Compound & System & Theory & Remark & E$_{TS}$ − E$_{IS}$, with the reactants adsorbed separately as the initial state [eV] \\
\hline
NH$_2$* + O* ⟶ NH* + OH* on the mixed Sc-Si termination of ScSi(010) with axes c < a < b & - & r²SCAN+rVV10//rev-vdW-DF2 & the same calculation in rev-vdW-DF2 missed its lab check & 1.21 \\
reaction ZrCl$_2$* + H* → ZrCl* + HCl* on Al-terminated D023-ZrAl$_3$(110) & - & optB88-vdW//rev-vdW-DF2 & the same calculation in rev-vdW-DF2 missed its lab check; a lower minimum lies just before the saddle & 1.99 \\
reaction Ir(EtCp)(cod)* + H* → Ir(cod)* + EtCpH* on Ir(211) precovered with 5.5 H per nm² & 1.82 nm² cell, EtCpH: 1-ethylcyclopentadiene, cod: 1,5-cyclooctadiene & RPBE//rev-vdW-DF2 & an adsorbate's ring lies on the surface, and has nearly left its metal; the barrier may be far too high, as the path may not begin at the reactant's lowest pose; the barrier may be too low, as DFT didn't follow the whole path; only an estimate, as no saddle converged & 1.32 \\
the reaction Ru(acac)2(CO)2* + H* → Ru(acac)(CO)2* + Hacac* on Al/Ru-terminated RuAl(110) & Hacac: acetylacetone (enol), acac: acetylacetonate & RPBE//rev-vdW-DF2 & the saddle is only one stage's, and another may be higher; DFT didn't follow the whole path & 1.79 \\
the reaction Si3H8* + F* → SiH3SiH2SiH2* + HF* on Si-terminated NbSi2(10-12) precovered with 16.3 F per nm² & 1.53 nm² cell & rev-vdW-DF2 & this method missed its lab check on clean surfaces' barriers; the surface itself rearranges; the layer rearranges into a lower form than its reference; it may split as it lands; the layer rearranges into a higher form than its reference, and a lower one may exist; the layer has a lower arrangement that the search missed; may include a further rebuilding of the surface & 1.97 \\
*C$_2$H$_5$ + *O → *C$_2$H$_4$ + *OH on Rh(100) & - & r²SCAN+rVV10//rev-vdW-DF2 & the same calculation in rev-vdW-DF2 missed its lab check; a lower path, on which other bonds change too, may exist & 0.75 \\
the reaction Mo(C6H6)2* + O* → Mo(cyclo[CCHCHCHCHCH])(C6H6)* + OH* on Mo(110) precovered with 9.1 O per nm² & 1.75 nm² cell & RPBE//rev-vdW-DF2 & the barrier may be far too high, as the path may not begin at the reactant's lowest pose & 1.56 \\
Langmuir–Hinshelwood step H$_2$* + Cl* → HCl* + H* on Al-terminated NiAl(100) & - & r²SCAN+rVV10//rev-vdW-DF2 & the same calculation in rev-vdW-DF2 missed its lab check; only an estimate, as no saddle converged; a reactant or product has no intact minimum & 1.59 \\
reaction Hf(CH3O)(MeCp)2(CH3)* + H* → Hf(CH3O)(MeCp)2* + CH4* on Hf/N-terminated HfN(100) & - & r²SCAN+rVV10//rev-vdW-DF2 & the same calculation in rev-vdW-DF2 missed its lab check; the barrier may be far too high, as the path may not begin at the reactant's lowest pose & 2.43 \\
Ti(CH$_3$)Cl$_3$* + SiCl$_3$* → Ti(CH$_3$)Cl$_2$* + SiCl$_4$* step on the (0001) surface of Ti$_5$Si$_3$ with mixed Si/Ti termination & - & optB88-vdW//rev-vdW-DF2 & the same calculation in rev-vdW-DF2 missed its lab check; the program warned about an electronic state; the path may rise further; only an estimate, as no saddle converged & 3.54 \\
the reaction SiCH3* + H* → CH4* + Si* on Si/Ti-terminated C54-TiSi2(131) (axes a < b < c) & - & rev-vdW-DF2 & this method missed its lab check & 2.16 \\
surface reaction Ru(CO)$_5$(ads) + O(ads) → Ru(CO)$_4$(ads) + CO$_2$(ads) on Ru(0001) bearing 10.1 preadsorbed O per nm² & slab cell with a surface area of 1.59 nm² & r²SCAN+rVV10//rev-vdW-DF2 & the same calculation in rev-vdW-DF2 missed its lab check on clean surfaces' barriers; an adsorbed state may be short-lived; the path may rise further; only an estimate, as no saddle converged & 1.99 \\